HSE06 (partly with r2SCAN force constants) + T-matrix and Boltzmann transport run on β-gallium oxide [C2/m], P substituting for O, P off-center from the threefold O site adjoining two tetrahedrally coordinated Ga, charge state +1, at 1×10²⁰ defects cm⁻³, direction-averaged, excluding scattering by free carriers (remark: the same calculation in r2SCAN missed its lab check on dopants that give free carriers; the defect's scattering is probably a little low) finished: lattice thermal conductivity at 300 K with a boundary scattering length of 20 nm = 4.73 W/mK, lattice thermal conductivity at 300 K with a boundary scattering length of 100 nm = 7.20 W/mK, lattice thermal conductivity at 300 K with a boundary scattering length of 1000 nm = 10.8 W/mK
HISS run on SiO2 on Si(001) under 1.5% biaxial tension, Si dangling bond (backed by three Si, a centre of the Pb family) near the interface, depth in Si = 0.9 Å, relative to interface 1 (remark: one site in one model; one charge is only metastable; the same calculation in HSE06 failed its lab check) finished: trap energy ET − EV for the +1/0 transition, referenced to the Si valence band = -0.02 eV